DFT results

[r2SCAN+rVV10] wurtzite-stannite Cu2CdSiS4: mean surface energy of the equilibrium shape = 0.548 J/m², formation energy of a 5 nm particle = -0.549 eV per atom
[r²SCAN] YTa3N6 (space group P21/m) (remark: with most of the surface rearranged): mean surface energy of the equilibrium shape = 1.07 J/m², share of the equilibrium shape on its main form of face = 37.3 %, flatness of the equilibrium shape = 1.21, elongation of the equilibrium shape = 1.49, sphericity of the equilibrium shape = 0.85, formation energy of a 5 nm particle = -1.184 eV per atom
[r2SCAN+U] CuVO3 (space group #15) (remark: with most of the surface rearranged): mean surface energy of the equilibrium shape = 0.38 J/m², share of the equilibrium shape on its main form of face = 41 %, flatness of the equilibrium shape = 1.306, elongation of the equilibrium shape = 1.15, formation energy of a 5 nm particle = -1.733 eV per atom
[r2SCAN+rVV10] AcHgBi2 (space group #129): mean surface energy of the equilibrium shape = 0.59 J/m², share of the equilibrium shape on its main form of face = 35 %, flatness of the equilibrium shape = 1, elongation of the equilibrium shape = 1.11, sphericity of the equilibrium shape = 0.95, formation energy of a 5 nm particle = -0.490 eV per atom
[r²SCAN] VCo4Be3 (space group Im-3m): mean surface energy of the equilibrium shape = 2.988 J/m², flatness of the equilibrium shape = 1, elongation of the equilibrium shape = 1, sphericity of the equilibrium shape = 0.96, formation energy of a 5 nm particle = 0.030 eV per atom
[GGA-PBEsol] TaGe2 (space group #180): mean surface energy of the equilibrium shape = 1.68 J/m², share of the equilibrium shape on its main form of face = 43.7 %, flatness of the equilibrium shape = 1, elongation of the equilibrium shape = 1.12, sphericity of the equilibrium shape = 0.96, formation energy of a 5 nm particle = -0.115 eV per atom
[r2SCAN+rVV10] LiMn2I6 (space group #12): mean surface energy of the equilibrium shape = 0.18 J/m², share of the equilibrium shape on its main form of face = 31 %, flatness of the equilibrium shape = 1.09, elongation of the equilibrium shape = 1.13, sphericity of the equilibrium shape = 0.92, formation energy of a 5 nm particle = -0.751 eV per atom
[r2SCAN+U+rVV10] CuMnCl3 (space group Pnma): mean surface energy of the equilibrium shape = 0.26 J/m², share of the equilibrium shape on its main form of face = 27 %, flatness of the equilibrium shape = 1.32, elongation of the equilibrium shape = 1.376, formation energy of a 5 nm particle = -1.115 eV per atom
[r²SCAN] Lu2ZrO5 (space group #15): mean surface energy of the equilibrium shape = 1.345 J/m², share of the equilibrium shape on its main form of face = 36 %, flatness of the equilibrium shape = 1.15, elongation of the equilibrium shape = 1, sphericity of the equilibrium shape = 0.92, formation energy of a 5 nm particle = -3.614 eV per atom
[DFT-LDA] HoHfGe (space group #129): mean surface energy of the equilibrium shape = 1.42 J/m², share of the equilibrium shape on its main form of face = 38 %, flatness of the equilibrium shape = 1.6, elongation of the equilibrium shape = 1, sphericity of the equilibrium shape = 0.89, formation energy of a 5 nm particle = -0.460 eV per atom
[r2SCAN+rVV10] ScTaGe (space group I4/mmm): mean surface energy of the equilibrium shape = 1.73 J/m², share of the equilibrium shape on its main form of face = 39 %, flatness of the equilibrium shape = 1.585, elongation of the equilibrium shape = 1, sphericity of the equilibrium shape = 0.88, formation energy of a 5 nm particle = -0.382 eV per atom
[r²SCAN] AgAsSe (space group #62): mean surface energy of the equilibrium shape = 0.30 J/m², share of the equilibrium shape on its main form of face = 34 %, flatness of the equilibrium shape = 1.18, elongation of the equilibrium shape = 1, sphericity of the equilibrium shape = 0.90, formation energy of a 5 nm particle = -0.026 eV per atom
[r2SCAN+rVV10] Th5PSe4 (space group I4/mmm), face: (1 0 5): mean surface energy of the equilibrium shape = 0.88 J/m², flatness of the equilibrium shape = 1.05, elongation of the equilibrium shape = 1, formation energy of a 5 nm particle = -1.541 eV per atom, share of the equilibrium shape on {105} = 0.0 %
[r²SCAN] In4SbTe3 (space group #139): mean surface energy of the equilibrium shape = 0.26 J/m², flatness of the equilibrium shape = 1, elongation of the equilibrium shape = 1.04, formation energy of a 5 nm particle = -0.265 eV per atom
[r²SCAN] Zr3PbC2 MAX phase: mean surface energy of the equilibrium shape = 1.77 J/m², share of the equilibrium shape on its main form of face = 38 %, flatness of the equilibrium shape = 1.03, elongation of the equilibrium shape = 1, sphericity of the equilibrium shape = 0.93, formation energy of a 5 nm particle = -0.656 eV per atom
[r²SCAN] TiVO3 (space group #148): mean surface energy of the equilibrium shape = 1.472 J/m², share of the equilibrium shape on its main form of face = 45 %, flatness of the equilibrium shape = 1.11, elongation of the equilibrium shape = 1, sphericity of the equilibrium shape = 0.94, formation energy of a 5 nm particle = -2.868 eV per atom
[r2SCAN+rVV10] InSbSe (space group #62): mean surface energy of the equilibrium shape = 0.56 J/m², share of the equilibrium shape on its main form of face = 49 %, flatness of the equilibrium shape = 1.42, elongation of the equilibrium shape = 1.1, sphericity of the equilibrium shape = 0.889, formation energy of a 5 nm particle = -0.318 eV per atom
[r²SCAN] Ta4NiGa (space group #97): mean surface energy of the equilibrium shape = 2.65 J/m², share of the equilibrium shape on its main form of face = 40.4 %, flatness of the equilibrium shape = 1.01, elongation of the equilibrium shape = 1, sphericity of the equilibrium shape = 0.98, formation energy of a 5 nm particle = 0.076 eV per atom
[GGA-PBEsol] Sc2Ir3Si4 (space group #64): mean surface energy of the equilibrium shape = 1.845 J/m², share of the equilibrium shape on its main form of face = 25 %, flatness of the equilibrium shape = 1.09, elongation of the equilibrium shape = 1.01, sphericity of the equilibrium shape = 0.96, formation energy of a 5 nm particle = -0.777 eV per atom
[r²SCAN] YZrNi2 (space group #51): mean surface energy of the equilibrium shape = 1.44 J/m², share of the equilibrium shape on its main form of face = 38 %, flatness of the equilibrium shape = 1.06, elongation of the equilibrium shape = 1.08, sphericity of the equilibrium shape = 0.94, formation energy of a 5 nm particle = -0.156 eV per atom
[r2SCAN+rVV10] MgMnTe2 (space group #33): mean surface energy of the equilibrium shape = 0.50 J/m², share of the equilibrium shape on its main form of face = 22 %, flatness of the equilibrium shape = 1.03, formation energy of a 5 nm particle = -0.649 eV per atom
[GGA-PBEsol] Ir3Zn (space group #44): mean surface energy of the equilibrium shape = 2.48 J/m², share of the equilibrium shape on its main form of face = 26 %, flatness of the equilibrium shape = 1.06, elongation of the equilibrium shape = 1, sphericity of the equilibrium shape = 0.94, formation energy of a 5 nm particle = 0.189 eV per atom
[r²SCAN] Ta2Cu (space group P4/nmm): mean surface energy of the equilibrium shape = 2.52 J/m², share of the equilibrium shape on its main form of face = 29 %, flatness of the equilibrium shape = 1.085, elongation of the equilibrium shape = 1, sphericity of the equilibrium shape = 0.96, formation energy of a 5 nm particle = 0.344 eV per atom
[GGA-PBEsol] LaNbSi (space group P4/nmm): mean surface energy of the equilibrium shape = 1.04 J/m², share of the equilibrium shape on its main form of face = 52.4 %, flatness of the equilibrium shape = 2.62, elongation of the equilibrium shape = 1, sphericity of the equilibrium shape = 0.80, formation energy of a 5 nm particle = -0.351 eV per atom